Compound  Symmetry  System  Functional  Result
palladium  -  substitutional copper dopant, 1 in 27  PBEsol  a 3.864 Å; average distance from the dopant site to its 12 nearest neighbors 2.707 Å; change in average atomic volume -0.681 %
InAl₂N₃  P6₃mc, no. 186  -  PBEsol  a 3.240 Å; lattice constant c 15.92 Å
LiCdO₂  R3̄m, no. 166  -  PBEsol  a 3.198 Å; lattice constant c 14.67 Å; theoretical density 5.801 g cm⁻³; mean nearest-neighbour distance 2.195 Å; minimum nearest-neighbour distance 2.174 Å
MgZn2O3  Pmm2  S substituting for O (site 4 of 4), 1 in 24  PBE  a 3.302 Å; lattice parameter b 9.890 Å; lattice constant c 4.614 Å; average distance from the dopant site to its 4 nearest neighbors 2.311 Å; change in average atomic volume 2.362 %
InGa5P6  P1  As substituting for P (site 5 of 6), 1 in 12  r²SCAN  a 3.919 Å; lattice parameter b 6.803 Å; lattice constant c 10.37 Å; average distance from the dopant site to its 4 nearest neighbors 2.468 Å; change in average atomic volume 0.935 %
ordered Hf₀.₂₅Ti₀.₇₅N  R3̄m, no. 166  tungsten-on-titanium substitution (site 2 of 2), 1 in 12  PBE  a 3.072 Å; lattice constant c 29.88 Å; average distance from the dopant site to its 6 nearest neighbors 2.182 Å; change in average atomic volume 0.287 %
Ba2LaCu3O7  Pmmm  S substituting for O (site 4 of 4), 1 in 14  PBE  a 3.969 Å; lattice parameter b 4.023 Å; lattice constant c 12.13 Å; average distance from the dopant site to its 2 nearest neighbors 2.163 Å; change in average atomic volume 4.758 %
ordered Hf₀.₅Zr₀.₂₅Ti₀.₂₅N  P2/m, no. 10  tungsten-on-titanium substitution, 1 in 4  PBE  a 5.507 Å; lattice parameter b 3.181 Å; lattice constant c 5.509 Å; average distance from the dopant site to its 6 nearest neighbors 2.274 Å; change in average atomic volume 0.099 %
NiAl2  -  (001) film, about 12 Å thick ({001} on the underlying tetragonal axes)  PBE  a 3.165 Å; lattice parameter b 3.216 Å; mean nearest-neighbour distance 2.563 Å; vertical distance between the top and bottom atoms 10.74 Å
CoAuSi₄  C2/m, no. 12  under -0.8% of biaxial strain in the (10-10) plane (on the ordered crystal's own axes)  PBE  a 6.826 Å; lattice parameter b 3.880 Å; lattice constant c 7.282 Å
ordered SnSSe₀.₅Te₀.₅  P3m1, no. 156  bismuth-on-tellurium substitution, under +1% of biaxial strain in the (0001) plane (on the ordered crystal's own axes), 1 in 4  PBE+D3(BJ)  a 3.837 Å; lattice constant c 11.96 Å; average distance from the dopant site to its 3 nearest neighbors 2.847 Å; change in average atomic volume 0.158 %
TeSO₆  R3̄, no. 148  -  PBEsol  a 4.657 Å; lattice constant c 12.25 Å